Simulation summary

r²SCAN gives Cu3(AsO4)2 (space group P-1) an energy to give off O2 of 3.05 eV per molecule and a mass that the first step gives off as O2 of 13.7 %.

r²SCAN gives the potassium lead oxide K2PbO3 (space group C2/m) an energy to give off O2 of 2.59 eV per molecule and a mass that the first step gives off as O2 of 3.2 %.

r²SCAN gives the barium silver oxide BaAg2O4 (space group I41/a) an energy to give off O2 of 1.03 eV per molecule and a mass that the first step gives off as O2 of 6.1 %.

r²SCAN predicts that Ba2 O6 Sb1 Tl1 (space group Fm-3m) (remark: the crystal is unstable) has an energy to give off O2 of 2.87 eV per molecule.

r²SCAN gives double perovskite Ba2ScSbO6 an energy to give off O2 of 6.58 eV per molecule and a mass that the first step gives off as O2 of 8.9 %.

r²SCAN gives ordered Cs0.5Na0.5O (space group Pmmn) (remark: the crystal is unstable) an energy to give off O2 of 0.70 eV per molecule.

r²SCAN predicts that the rubidium scandium chromium oxide RbScCr2O8 (space group C2/m) has an energy to give off O2 of 1.93 eV per molecule and a mass that the first step gives off as O2 of 9.9 %.

r2SCAN+U predicts that the radium cobalt oxide Ra3CoO5 (space group I4/mcm) has an energy to give off O2 of 4.25 eV per molecule and a mass that the first step gives off as O2 of 2.0 %.

r2SCAN+rVV10 predicts that the radium yttrium bismuth oxide Ra2YBiO6 (space group Fm-3m) has an energy to give off O2 of 4.85 eV per molecule and a mass that the first step gives off as O2 of 1.9 %.

r²SCAN predicts that K2RhO3 (space group Cmcm) (remark: the crystal is unstable) has an energy to give off O2 of -2.00 eV per molecule.

r²SCAN gives the strontium zirconium tin oxide Sr2ZrSnO6 (space group P21/c) (species: O2) an energy to give off O2 of 6.61 eV per molecule and a mass that the first step gives off as O2 of 6.7 %.

r²SCAN predicts that the sodium osmium oxide NaOsO3 (space group R-3c) (species: O2) has an energy to give off O2 of 3.55 eV per molecule and a mass that the first step gives off as O2 of 10.2 %.

r²SCAN gives I1 Na1 O6 Sr2 (space group P21/c) an energy to give off O2 of 2.65 eV per molecule and a mass that the first step gives off as O2 of 15.2 %.

r²SCAN gives Cl1 Li1 O4 (space group Cmcm) (species: O2, start: crystal) (remark: the crystal is unstable) an energy to give off O2 of -0.14 eV per molecule.

a search for the first decomposition (r2SCAN), in part estimated by learned potentials predicts that the lithium thallium calcium oxide LiTlCa2O4 (space group I4/mmm) (remark: the crystal is unstable) has an energy to give off O2 of 1.67 eV per molecule.

a search for the first decomposition (r2SCAN), in part estimated by learned potentials gives the barium manganese oxide Ba3Mn2O8 (space group R-3m) (species: O2, start: crystal) an energy to give off O2 of 2.61 eV per molecule and a mass that the first step gives off as O2 of 2.5 %.

r²SCAN gives the calcium uranium oxide Ca4U2O9 (space group Cc) (species: O2) an energy to give off O2 of 8.67 eV per molecule and a mass that the first step gives off as O2 of 2.1 %.

r²SCAN predicts that the radium neodymium bismuth oxide Ra2NdBiO6 (space group R-3m) (remark: the crystal is unstable) has an energy to give off O2 of 1.71 eV per molecule.

a search for the first decomposition (r2SCAN), in part estimated by learned potentials predicts that the lithium thallium strontium oxide LiTlSr2O4 (space group P2/m) (remark: the crystal is unstable) has an energy to give off O2 of 0.52 eV per molecule.

r²SCAN gives RbTlO2 (space group R-3m) an energy to give off O2 of 2.49 eV per molecule and a mass that the first step gives off as O2 of 5.0 %.

r²SCAN gives the cesium lead oxide Cs2Pb2O5 (space group C2/m) (remark: the crystal is unstable) an energy to give off O2 of -2.94 eV per molecule.

r²SCAN gives I1 Li1 O6 Sr2 (space group C2/m) an energy to give off O2 of 2.67 eV per molecule and a mass that the first step gives off as O2 of 15.8 %.

r²SCAN predicts that O3-NaCoO2 has an energy to give off O2 of 5.69 eV per molecule and a mass that the first step gives off as O2 of 16.1 %.

r²SCAN gives the silver oxide AgO (space group P42/mmc) an energy to give off O2 of 0.34 eV per molecule and a mass that the first step gives off as O2 of 6.5 %.